DFT results

formula, symmetry, method, remark, result
SnAl₂Ti₅, "I4/mmm, #139", r2SCAN, the magnetic order is undecided, maximum local magnetic moment 0.37 μB; saturation magnetic polarisation Js 0.00 T; magnitude of the spin polarization at the Fermi level 0.00 %; energy by which FM order is favored over the best competing order -3 meV per magnetic atom
V₂HfO₆, "P4₂/mnm, #136", r²SCAN+U, -, maximum local magnetic moment 0.84 μB; saturation magnetic polarisation Js 0.24 T; energy by which FM order is favored over the best competing order 11 meV per magnetic atom
SrRu2O8, R-3, r2SCAN, -, maximum local magnetic moment 0.40 μB; saturation magnetic polarisation Js 0.13 T; magnitude of the spin polarization at the Fermi level 100 %; energy by which FM order is favored over the best competing order 10 meV per magnetic atom
FeLiP, "P4/nmm, #129", r²SCAN+rVV10, -, maximum local magnetic moment 2.32 μB; saturation magnetic polarisation Js 0.00 T; magnitude of the spin polarization at the Fermi level 0.00 %; energy by which FM order is favored over the best competing order -151 meV per magnetic atom